Simulation summary

r²SCAN predicts that a tungsten dopant on a hafnium site (W_{Hf}) in monoclinic HfO2 (net spin 1 μB at charge +1 and 2 μB at charge 0) (remark: the host also self-traps holes; from an extrapolated curve; such barriers missed their lab check, and real ones can be far lower) has a classical barrier to hole trapping by the defect in charge state 0, from configuration-coordinate curves of 1.20 eV.